We ran DFT-PBEsol on CoVSe3 (P2_1/m) and found that its electronic DOS in a window of about ±0.4 eV centered on the Fermi energy is 0.602 states/eV per atom. When La2NiCuAs2 (P-6m2) is calculated with r2SCAN+rVV10, the electronic DOS in a window of about ±0.4 eV centered on the Fermi energy is 0.588 states/eV per atom. When Ta5Nb5Ru2 (P2/m) (superlattice period 1 + 1) is calculated with SCAN, the electronic DOS in a window of about ±0.4 eV centered on the Fermi energy is 0.711 states/eV per atom. We ran r2SCAN-L on TaNi3AlGa (Pmmm) (1 + 1 superlattice) and found that its electronic DOS in a window of about ±0.4 eV centered on the Fermi energy is 0.669 states/eV per atom. When HfPdRuCu (P4/mmm) (superlattice period 2 + 2) is calculated with DFT-PBEsol, the electronic DOS in a window of about ±0.4 eV centered on the Fermi energy is 0.489 states/eV per atom. When SrCuGe2 (Cmcm) is calculated with DFT-PBEsol, the electronic DOS in a window of about ±0.4 eV centered on the Fermi energy is 0.355 states/eV per atom. When YGe2 (C2/m) is calculated with DFT-PBEsol, the electronic DOS in a window of about ±0.4 eV centered on the Fermi energy is 0.408 states/eV per atom. We ran r2SCAN+D4 on Au3GaTe2Se2 (Fmm2) (1 + 1 superlattice) and found that its electronic DOS in a window of about ±0.4 eV centered on the Fermi energy is 0.451 states/eV per atom. When NbAu4Ag (P4/mmm) is calculated with TPSS, the electronic DOS in a window of about ±0.4 eV centered on the Fermi energy is 0.480 states/eV per atom. When LaRhIn2 (Cmcm) is calculated with vdW-DF-cx, the electronic DOS in a window of about ±0.4 eV centered on the Fermi energy is 0.479 states/eV per atom. We ran DFT (LDA) on HfZrTi2Ge8 (Pmm2) (superlattice period 2 + 2) (remark: doubtful: the k-mesh, or the interpolation on it, may be too coarse) and found that its electronic DOS in a window of about ±0.4 eV centered on the Fermi energy is 0.347 states/eV per atom. When Hf2Sc2IrNi2Zn (R3m) (4 + 4 superlattice) is calculated with DFT-r2SCAN, the electronic DOS in a window of about ±0.4 eV centered on the Fermi energy is 0.658 states/eV per atom. We ran rev-vdW-DF2 on rock-salt HfN (Fm-3m) and found that its electronic DOS in a window of about ±0.4 eV centered on the Fermi energy is 0.298 states/eV per atom. We ran DFT-PBEsol on Ni2GaSnAl (P2/c) (2 + 2 superlattice) and found that its electronic DOS in a window of about ±0.4 eV centered on the Fermi energy is 0.256 states/eV per atom. When Ir2Co3 (I4/mmm) is calculated with vdW-DF-cx, the electronic DOS in a window of about ±0.4 eV centered on the Fermi energy is 1.360 states/eV per atom, the spin polarisation of the electronic states near the Fermi level is -8.88 % and the max. atomic spin moment ms is 1.388 μB. We ran WC+SOC on ScNi (Pm-3m) and found that its electronic DOS in a window of about ±0.4 eV centered on the Fermi energy is 0.699 states/eV per atom. When Li2AuSb (F-43m) is calculated with LAK, the electronic DOS in a window of about ±0.4 eV centered on the Fermi energy is 0.068 states/eV per atom. When TaNb3Co4 (I4mm) is calculated with r2SCAN+rVV10, the electronic DOS in a window of about ±0.4 eV centered on the Fermi energy is 1.137 states/eV per atom. When MoTe2F (R-3m) is calculated with DFT-PBEsol (remark: doubtful: the cell's symmetry or starting geometry may have kept it from a lower structure), the electronic DOS in a window of about ±0.4 eV centered on the Fermi energy is 0.543 states/eV per atom. When TaTiSi4 (P2/c) (superlattice period 2 + 2) is calculated with DFT (LDA), the electronic DOS in a window of about ±0.4 eV centered on the Fermi energy is 0.291 states/eV per atom. We ran DFT-PBEsol on VCo2Si3 (R3m) and found that its electronic DOS in a window of about ±0.4 eV centered on the Fermi energy is 0.498 states/eV per atom. We ran DFT-r2SCAN on BaAg2SbAs (P4/mmm) (2 + 2 superlattice) and found that its electronic DOS in a window of about ±0.4 eV centered on the Fermi energy is 0.317 states/eV per atom. When molybdenum phosphide (MoP) (P-6m2) is calculated with DFT-r2SCAN, the electronic DOS in a window of about ±0.4 eV centered on the Fermi energy is 0.385 states/eV per atom. We ran DFT-r2SCAN on Sr4GeSi3 (Pmm2) and found that its electronic DOS in a window of about ±0.4 eV centered on the Fermi energy is 0.346 states/eV per atom.